When the first transition state in the aqueous cleavage of the Si-O bond of Si(OH)3-OC2H5 (a cluster model of deposited SiO2) by HF (3 further explicit waters, etchant at 1 mol/L, associative path; at this point: Si-F forms) is calculated with B3LYP-D4/C-PCM, the Si-O distance (bond to the leaving group) is 1.667 Å, the magnitude of the imaginary frequency is 181 cm-1, the Si-F distance (forming bond) is 2.189 Å and the angle between the forming bond and the bond to the leaving group is 178 degrees. When the transition state of the gas-phase ligand exchange Pt(acac)2 + SiH(CH3)3 → PtH(acac) + Si(CH3)3(OC(CH3)(CHC(CH3)(O))) (singlet path, step 2 of 2; acac: acetylacetonate) is calculated with ωB97X-D3(BJ), the Si-O distance (bond that the reaction forms) is 1.84 Å and the Si-O Mayer bond order (bond that the reaction forms) is 0.69. When the second intermediate in the aqueous cleavage of the Si-O bond of Si(OH)2F-OH by H3PO4 with H3O⁺ (3 further explicit waters, etchant at 1 mol/L, its parts already together, associative path; at this point: adduct) is calculated with B3LYP-D4/C-PCM, the Si-O distance (bond to the leaving group) is 1.664 Å. When the second transition state in the aqueous cleavage of the Si-O bond of Si(OSiH3)2(O⁻)-OSiH3 (a cluster model of SiO2 in an alkali) by water (3 further explicit waters, in pure water, associative path; at this point: Si-O breaks) is calculated with B3LYP-D4/C-PCM, the Si-O distance (bond to the leaving group) is 2.323 Å and the magnitude of the imaginary frequency is 163 cm-1. We ran B3LYP-D4/C-PCM on the second transition state in the aqueous cleavage of the Si-O bond of SiF3-OHf(OH)3 (a cluster model of a silicate of Hf) by water (3 further explicit waters, in pure water, associative path; at this point: 2 H transfers) and found that its Si-O distance (bond to the leaving group) is 1.655 Å and its magnitude of the imaginary frequency is 404 cm-1. We ran B3LYP-D4/C-PCM on the third transition state in the aqueous cleavage of the Si-O bond of SiF3-OAl(OH)2(H2O) (a cluster model of a silicate of Al) by F⁻ (3 further explicit waters, etchant at 1 mol/L, associative path; at this point: Si-O forms) and found that its Si-O distance (bond to the leaving group) is 1.720 Å, its magnitude of the imaginary frequency is 81 cm-1, its Si-O distance (forming bond) is 3.036 Å and its angle between the forming bond and the bond to the leaving group is 73 degrees. We ran B3LYP-D4/C-PCM on the third transition state in the aqueous cleavage of the Si-O bond of SiF3-OAl(OH)3⁻ (a cluster model of a silicate of Al) by H3PO4 (3 further explicit waters, etchant at 1 mol/L, associative path; at this point: Si-O forms) and found that its Si-O distance (bond to the leaving group) is 1.723 Å, its magnitude of the imaginary frequency is 63 cm-1, its Si-O distance (forming bond) is 3.180 Å and its angle between the forming bond and the bond to the leaving group is 74 degrees. When the intermediate in the aqueous cleavage of the Si-O bond of Si(CH2OH)(OH)2-OSiH3 (a cluster model of a low-k film or a silane's monolayer) by acid hydrolysis with H3O⁺ (3 further explicit waters, etchant at 1 mol/L, associative path; at this point: adduct) is calculated with B3LYP-D4/C-PCM, the Si-O distance (bond to the leaving group) is 1.869 Å. When the second transition state in the aqueous cleavage of the Si-O bond of SiH2(GeH3)-OH (a cluster model of SiGe) by HF (3 further explicit waters, etchant at 1 mol/L, associative path; at this point: 2 H transfers) is calculated with B3LYP-D4/C-PCM, the Si-O distance (bond to the leaving group) is 1.818 Å and the magnitude of the imaginary frequency is 393 cm-1. When the third transition state in the aqueous cleavage of the Si-O bond of Si(OH)3-OH by acid hydrolysis with H3O⁺ (6 further explicit waters, etchant at 1 mol/L, associative path; at this point: Si-O breaks) is calculated with B3LYP-D4/C-PCM, the Si-O distance (bond to the leaving group) is 2.346 Å and the magnitude of the imaginary frequency is 144 cm-1. We ran B3LYP-D4/C-PCM on the second transition state in the aqueous cleavage of the Si-O bond of Si(OH)3-OSO2OH (a cluster model of SiO2 in sulfuric acid) by H3PO4 with H3O⁺ (3 further explicit waters, etchant at 1 mol/L, its parts already together, associative path; at this point: H transfer) and found that its Si-O distance (bond to the leaving group) is 1.692 Å and its magnitude of the imaginary frequency is 404 cm-1. We ran B3LYP-D4/C-PCM on the third intermediate in the aqueous cleavage of the Si-O bond of SiF3-OAl(OH)3⁻ (a cluster model of a silicate of Al) by HF (3 further explicit waters, etchant at 1 mol/L, associative path; at this point: adduct) and found that its Si-O distance (bond to the leaving group) is 1.857 Å. We ran B3LYP-D4/C-PCM on the second transition state in the aqueous cleavage of the Si-O bond of SiH(CH3)2-OSiH3 (a cluster model of a silylated oxide or low-k film) by HF2⁻ (3 further explicit waters, etchant at 1 mol/L, associative path; at this point: Si-O breaks and H transfer) and found that its Si-O distance (bond to the leaving group) is 2.351 Å and its magnitude of the imaginary frequency is 72 cm-1. When the second transition state in the aqueous cleavage of the Si-O bond of Si(OH)3-OPO(OH)2 (a cluster model of phosphosilicate glass) by HF2⁻ with NH4⁺ (3 further explicit waters, etchant at 1 mol/L, its parts already together, associative path; at this point: Si-O breaks and H transfer) is calculated with B3LYP-D4/C-PCM, the Si-O distance (bond to the leaving group) is 2.242 Å and the magnitude of the imaginary frequency is 150 cm-1. We ran B3LYP-D4/C-PCM on the fourth transition state in the aqueous cleavage of the Si-O bond of SiF3-OSi(OH)3 (a cluster model of SiO2) by water (helped by F⁻) (3 further explicit waters, etchant at 1 mol/L, associative path; at this point: Si-O breaks) and found that its Si-O distance (bond to the leaving group) is 2.731 Å and its magnitude of the imaginary frequency is 33 cm-1. When the first transition state in the aqueous cleavage of the Si-O bond of Si(OH)2F-OH by HF2⁻ with NH4⁺ (3 further explicit waters, etchant at 1 mol/L, its parts already together, associative path; at this point: Si-F forms and H transfer) is calculated with B3LYP-D4/C-PCM, the Si-O distance (bond to the leaving group) is 1.654 Å, the magnitude of the imaginary frequency is 184 cm-1, the Si-F distance (forming bond) is 2.205 Å and the angle between the forming bond and the bond to the leaving group is 82 degrees. We ran B3LYP-D4/C-PCM on the fourth first-order saddle point for rupture of the Si-O bond of the SiF₃-OSi(OH)₃ cluster (a model of SiO₂) by HF₂⁻ in aqueous solution (1 further explicit water, etchant at 1 mol/L, associative path; at this point: Si-O breaks) and found that its Si-O distance (bond to the leaving group) is 3.046 Å and its magnitude of the imaginary frequency is 46 cm-1. We ran B3LYP-D4/C-PCM on the first transition state in the aqueous cleavage of the Si-O bond of Si(OH)3-OB(OH)2 (a cluster model of borosilicate glass) by H2PO4⁻ (3 further explicit waters, etchant at 1 mol/L, associative path; at this point: Si-O forms) and found that its Si-O distance (bond to the leaving group) is 1.689 Å, its magnitude of the imaginary frequency is 124 cm-1, its Si-O distance (forming bond) is 2.231 Å and its angle between the forming bond and the bond to the leaving group is 175 degrees. We ran B3LYP-D4/C-PCM on IM2 in H2O-driven scission of the Si–O bond of the SiO₂ model cluster Si(OH)₂F–OSiH₃ in water (2 further explicit waters, in pure water, associative path; at this point: adduct) and found that its Si-O distance (bond to the leaving group) is 1.786 Å. We ran B3LYP-D4/C-PCM on the intermediate in the aqueous cleavage of the Si-O bond of SiF-O at a corner of the cube Si8O12, whose other corners bear H (a cluster model of SiO2) by HF with H3O⁺ (3 further explicit waters, etchant at 1 mol/L, its parts already together, associative path; at this point: adduct) and found that its Si-O distance (bond to the leaving group) is 1.702 Å. When INT2 of the aqueous acid hydrolysis of the Si–O bond in the SiF₃–OSi(OH)₃ cluster (SiO₂ model) with H₃O⁺ (2 further explicit waters, etchant at 1 mol/L, associative path; at this point: adduct) is calculated with B3LYP-D4/C-PCM, the Si-O distance (bond to the leaving group) is 1.692 Å. We ran B3LYP-D4/C-PCM on the second transition state in the aqueous cleavage of the Si-O bond of Si(OH)3-OPO(OH)2 (a cluster model of phosphosilicate glass) by H2F3⁻ (3 further explicit waters, etchant at 1 mol/L, associative path; at this point: 2 H transfers) and found that its Si-O distance (bond to the leaving group) is 1.709 Å and its magnitude of the imaginary frequency is 671 cm-1. When the intermediate in the aqueous cleavage of the Si-O bond of Si(OH)3-OHf(OH)3 (a cluster model of a silicate of Hf) by water (helped by H3PO4) (3 further explicit waters, etchant at 1 mol/L, associative path; at this point: adduct) is calculated with B3LYP-D4/C-PCM, the Si-O distance (bond to the leaving group) is 1.821 Å.